ordered W0.5Mo0.5N in P3m1, (11-20) slab, film 5.8 angstroms in thickness
functional: LDA
remark: doubtful: it includes the strain energy of another functional's geometry
surface formation energy: 1.88 J/m²

theta-alumina in C2/m, (110) slab, film 5.7 angstroms in thickness
functional: PBEsol
remark: doubtful: it includes the strain energy of another functional's geometry
surface formation energy: 1.78 J/m²
measured: Al2O3 (phase not stated): mean surface energy = 0.905 J/m² (polycrystal)

AuFeTe2 in P-3m1, (10-10) slab, film 14.3 angstroms in thickness
functional: PW91
remark: doubtful: it includes the strain energy of another functional's geometry
surface formation energy: 0.47 J/m²

CoO2Pd delafossite, (11-20) slab, film 7.2 angstroms in thickness
functional: PET-MAD-S 1.6 (machine-learned potential)
surface formation energy: 1.95 J/m²

ilmenite-type zinc metatitanate in R-3, (0001) slab, film 14.1 angstroms in thickness
functional: PBE
surface formation energy: 0.48 J/m²

vacancy-ordered double perovskite Rb2SnBr6 in Fm-3m, (111) surface, 6.1 Å film
functional: MACE-MPA-0 (machine-learned potential)
surface formation energy: 0.05 J/m²

InLiO in P4/mmm, (110) slab, film 10.4 angstroms in thickness
functional: r2SCAN+rVV10
remark: doubtful: it includes the strain energy of another functional's geometry
surface formation energy: 0.63 J/m²

WTiO4 in Cmmm, (010) surface, 10.4 Å film
functional: PBE
surface formation energy: 0.76 J/m²

nickel trialuminide in R-3m, (11-20) slab, film 8.6 angstroms in thickness
functional: r2SCAN+rVV10
remark: doubtful: it includes the strain energy of another functional's geometry
surface formation energy: 1.55 J/m²

erlichmanite (osmium disulfide), (001) slab, film 8.5 angstroms in thickness
functional: LDA
remark: doubtful: it includes the strain energy of another functional's geometry
surface formation energy: 1.85 J/m²

Pd5PtGe3 in Amm2, (010) surface, 17.3 Å film
functional: PBEsol
surface formation energy: 1.54 J/m²

Al2NiTa in I-4m2, (100) slab, film 3.7 angstroms in thickness
functional: LDA
surface formation energy: 1.95 J/m²